amorphous 2:1:2 indium-gallium-zinc oxide, O atom (bonded to 3 In and 1 Zn; 3.95 Å from the defect) at an O vacancy holding two H (charge +2; as one H on metal and a hydroxyl; the missing O was bonded to 2 In and 2 Zn; nearest metals In at 2.2 Å, In at 2.6 Å, Zn at 2.7 Å, Zn at 3.0 Å and In at 3.8 Å) | r2SCAN (remark: not checked against measurements; a learned potential made the glass; the structure isn't a minimum in HSE06; without the cell's charged background, about 0.2 eV higher per unit of positive charge; with the core hole its sign may differ) | O 1s XPS binding energy shift (initial-state approximation) referenced to the mean of all O sites in the defect-free film: 0.04 eV | initial-state ΔBE(O 1s) vs. the same atom without the defect: 0.00 eV
Gd,Ge-codoped polar orthorhombic (Pca2_1) Hf0.5Zr0.5O2 with Gd on 12.5% and Ge on 6.25% of the cation sites and compensating vacancies on 3.12% of the O sites, relaxed lattice parameters and positions (zero stress), one Hf13Zr13Gd4Ge2O62 SQS, no configurational averaging | PBEsol (remark: not checked against measurements) | bulk modulus (Voigt–Reuss–Hill average): 190 GPa | Hill-averaged shear modulus: 77 GPa
the gas-phase oxidative addition Pt(CH3)2(cod) + HCl → PtH(CH3)2(cod)Cl, cod: 1,5-cyclooctadiene | ωB97X-D3(BJ) (remark: a species has a lower, rearranged form; the path may end in a higher isomer of the product) | Hirshfeld charge on Pt in the product: 0.47 e
Mg-Ta co-doped wurtzite AlN with 25% Mg and 12.5% Ta on the cation sites, (0001) film, εxx = εyy = -2%, single SQS cell (Al30Mg12Ta6N48) | r2SCAN (remark: not checked against measurements) | lattice parameter a: 3.157 Å | cell parameter c: 5.151 Å
first intermediate in the aqueous cleavage of the Si-Si bond of Si(OSiH3)2(SiH3)-SiH3 (a cluster model of silicon under its native oxide) by F⁻, 3 further explicit waters, etchant at 1 mol/L, associative path; at this point: adduct | B3LYP-D4/C-PCM | r(Si–Si_leaving): 2.353 Å | new Si–F bond length: 1.852 Å | angle of the new bond relative to the bond to the leaving group: 89 °
4H-SiC [P6_3mc], Sc_C, 4H structure, Sc relaxed to an interstitial-like position next to the vacant hexagonal carbon site, defect charge +1, 1×10²⁰ defects per cm³, excluding scattering by free carriers, mean over crystal directions | r2SCAN + T-matrix and Boltzmann transport (remark: this method missed its lab check on dopants that give free carriers; the defect's scattering is probably a little low) | lattice thermal conductivity (T = 300 K, boundary mean free path Λb = 20 nm): 20.3 W/(m·K) | lattice thermal conductivity (T = 300 K, boundary mean free path Λb = 100 nm): 38.7 W/(m·K) | lattice thermal conductivity (T = 300 K, boundary mean free path Λb = 1000 nm): 74.1 W/(m·K)
gaseous Si(CH2tBu)F3, name: trifluoro(neopentyl)silane | ωB97M-V//ωB97X-D3(BJ) (remark: the ion is at best metastable) | Si 3p character of the excess-electron orbital in the relaxed anion: 40 % | Si 3s character of the excess-electron orbital in the relaxed anion: 24 % | F 2p character of the excess-electron orbital in the relaxed anion: 17 % | fraction of the excess-electron orbital not spanned by the occupied free-atom shells at the anion equilibrium geometry: 10 % | RMS radius of the excess-electron orbital in the relaxed anion: 1.9 Å
complexation reaction [Hf(H3SiO4)(OH)3(H2O)2] + H4SiO4 ⇌ [Hf(H3SiO4)2(OH)2(H2O)2] + H2O in aqueous medium, ligand, in any protonation state: silicate | ωB97M-V/SMD//B3LYP-D4 with 12 explicit outer waters (remark: not checked against measurements, and ωB97M-V/SMD's mean absolute error on binding constants is 1.8 log units) | log Keq at 25 °C: 4.7 | ΔG°_rxn(25 °C): -26.7 kJ mol⁻¹
amorphous 1:1:2 indium-gallium-zinc oxide, In atom (bonded to 6 O; 2.77 Å from the defect) at interstitial H (charge -1; as a hydroxyl; nearest metals Zn at 2.4 Å, Zn at 2.5 Å, Zn at 2.6 Å, In at 2.8 Å and Zn at 3.1 Å) | LAK on r2SCAN geometries (remark: such values missed their lab check, which had only other elements; a learned potential made the glass; it may ionize in a larger cell; metals trap two of the electrons, and in HSE06 such forms are almost never as stable as charge +1) | ¹¹⁵In quadrupole coupling C_Q (eQV_zz/h): 311 MHz
gas-phase dissociative electron attachment e⁻ + SeH(OMe) → Se(OMe) + H⁻ | CCSD(T)//ωB97X-D3(BJ) (remark: not checked against measurements) | reaction threshold energy from thermochemistry at 0 K: 2.25 eV
Ta(NH2)F5(ads) → TaF5(ads) + NH2(ads) on ε-TaN(10-11) (N termination) | harmonic transition-state theory on optB88-vdW//rev-vdW-DF2 (remark: the same calculation in rev-vdW-DF2 missed its lab check on barriers; the barrier may be far too high, as the path may not begin at the reactant's lowest pose) | log10 of the reverse rate constant in s⁻¹ at 300 °C, per site at unit coverages: -5.4
amorphous 5:1:6 indium-gallium-zinc oxide, O atom (neighbours In at 2.12 Å (which has 4 O), In at 2.19 Å (5 O), In at 2.26 Å (4 O), In at 2.46 Å (5 O); 2.33 Å from the defect) at an O vacancy (charge 0; the missing O was bonded to 4 In; nearest metals In at 1.5 Å, In at 2.1 Å, In at 2.2 Å, In at 2.6 Å and Zn at 3.7 Å) | LAK on r2SCAN geometries (remark: such values missed their lab check; a learned potential made the glass) | ¹⁷O C_Q: 2.98 MHz | electric field gradient asymmetry parameter: 0.24
strained Si0.5Ge0.5(001)-(2×1):H, lattice-matched in plane to Si (strain −2.0%), reaction H* + H* → H2(g) (recombinative desorption) at the two atoms of one dimer (Ge-H and Ge-H), cell cross-section 2.36 nm² parallel to the surface | HSE06-D3(BJ)//r2SCAN+rVV10 with a ωB97M-V cluster correction (remark: not checked against measurements; one random arrangement of the alloy; other bonds change too; the surface rearranged as it relaxed) | energy change of reaction, final state = separated products: 1.52 eV | reaction energy with products still adsorbed: 1.43 eV | energy needed to release the adsorbed product into the gas phase: 0.09 eV
single W adatom on suspended graphene containing a divacancy with its 4 edge atoms alternately replaced by N and O | rev-vdW-DF2 on r2SCAN+rVV10 geometries (remark: not checked against measurements; assumes that the spin changes freely; leaving the opening costs more; a lower state that displaces an atom of the sheet isn't counted) | energy barrier for passing through the monolayer from its lowest-energy site: 2.57 eV
TiO2 (anatase, 8 f.u.) with 1 of the Ti sites occupied by Ba and 1 of the O sites vacant, energetically most favorable arrangement found, no external stress, Cm space group, axes of the anatase parent cell with a ≤ b | LDA (remark: the same calculation in r2SCAN+rVV10 missed its lab check; the anatase cell is probably only metastable; the anatase cell is partly reconstructed; functionals give different space groups; the cell is polar, so this may be a frozen ferroelectric's response) | wavenumber of the soft transverse optical phonon polarised along a: 109 cm^-1 | soft phonon frequency for polarization along b: 151 cm^-1 | soft-mode frequency along the c axis: 344 cm^-1 | soft-mode share of the a-axis lattice permittivity: 0.25 | fraction of the b-axis ionic permittivity due to the soft mode: 0.21 | soft-mode fraction of the ionic dielectric tensor component ε_ion,cc: 0.13
polar orthorhombic (Pca21) Hf0.5Zr0.5O2 with Er on 6.25% of the cation sites and compensating vacancies on 1.56% of the O sites, stress-free, one quasi-random Hf15Zr15Er2O63 cell, uniform polarization reversal through the tetragonal structure | r2SCAN+rVV10 (remark: 4f levels left out) | V‡ per cation site: 33.79 Å^3 | calculated energy band gap (at the transition state): 4.20 eV
amorphous WO3 with 4.1 OH per nm² (a model of tungsten's native oxide), reaction O-H* + Ru(EtCp)2 → O-Ru(EtCp)* + EtCpH (Ru(EtCp)2 = bis(ethylcyclopentadienyl)ruthenium) at a full inhibitor layer of (dimethylamino)trimethylsilane (bound by SiMe3(NMe2) + H* → SiC3H9* + C2H7N; 2.7 per nm²), 1.46 nm² cell | r2SCAN+rVV10 (remark: an unconfirmed saddle; one patch of a glass that a learned potential made) | H–C distance between the reacting atoms in the transition state: 1.09 Å | Ru–O distance between the reacting atoms in the transition state: 2.27 Å | O–H distance between the reacting atoms in the transition state: 2.49 Å | shortest reacting Ru–C bond distance in the transition-state structure, of 5: 2.17 Å | transition-state Ru···C separation, maximum of 5 reacting pairs: 2.90 Å
bare W(110), bis(tert-butylimido)bis(dimethylamido)molybdenum adsorbed on a full inhibitor layer of pyridine (bound by pyridine → C5H4N* + ½ H2; 4.7 per nm²), 1.48 nm² cell | transition-state theory on optB88-vdW//r2SCAN+rVV10 (remark: not checked against measurements; with estimated vibrations) | log10[k_des,mol (s⁻¹)] at 150 °C: 9.5 | log10[k_des,mol (s⁻¹)] at 250 °C: 11.5 | log10[k_des,mol (s⁻¹)] at 350 °C: 12.8
CH2CHC(ads) → CHCHC(ads) + H(ads) on Si-terminated tetragonal MoSi2(112) | optB88-vdW//rev-vdW-DF2 (remark: the same calculation in rev-vdW-DF2 missed its lab check) | reaction barrier measured from the adsorbed reactant: 1.55 eV
an isolated pair of neutral Zr and Ru atoms, lowest electronic state found, relative to the separate atoms | scalar-relativistic ωB97M-V (remark: not checked against measurements) | two-body interaction energy at 1.3 Å separation: 33.46 eV | two-body interaction energy at 1.4 Å separation: 16.94 eV | two-body interaction energy at 1.5 Å separation: 6.907 eV | two-body interaction energy at 1.6 Å separation: 1.016 eV | two-body interaction energy at 1.8 Å separation: -3.928 eV | two-body interaction energy at 2 Å separation: -4.609 eV
clean Mo(110) surface, O atom (in CO; bonded to C, and to 2 Mo of the surface; one of 2 alike) of the adsorbed product of the step Co(C5H5)(CO)* → Co(C5H5)* + CO* (earlier: CoCp(CO)2 dissociates at its bond to CO), surface coverage 0.89 nm⁻² | PBEsol ΔSCF on r2SCAN+rVV10 geometries (remark: its lab check passed, but had no case like this; the product may have lower forms) | Fermi-referenced O 1s XPS binding energy calibrated to a single measured peak: 531.79 eV
the reaction CHC* → C2* + H* on Al/Co-terminated CoAl(110) | harmonic transition-state theory on r2SCAN+rVV10//rev-vdW-DF2 (remark: the same calculation in rev-vdW-DF2 missed its lab check on barriers; the slab's lower magnetic state isn't used) | log10 of the rate constant of the forward reaction in s⁻¹ at 200 °C: 0.3 | log10 of the rate constant of the forward reaction in s⁻¹ at 300 °C: 2.6 | log10 of the rate constant of the forward reaction in s⁻¹ at 400 °C: 4.2
gas-phase reaction Os(PF3)3 → Os(PF3)2 + PF3 | a collision-limit estimate on r2SCAN-D4//PBE0-D3(BJ) (remark: not checked against measurements; a ground state's spin is unsure) | log10 of an upper bound on the high-pressure rate constant in s⁻¹ at 200 °C: -5.0 | log10 of an upper bound on the high-pressure rate constant in s⁻¹ at 300 °C: -0.8 | log10 of an upper bound on the high-pressure rate constant in s⁻¹ at 400 °C: 2.1
*Al(CH3)2Cl2 + *Rh(PF3)2 → *Rh(CH3)(PF3)2 + *Al(CH3)Cl2 on the mixed Al/Rh-terminated RhAl(110) surface | RPBE//rev-vdW-DF2 | barrier height from the separately adsorbed reactants: 1.59 eV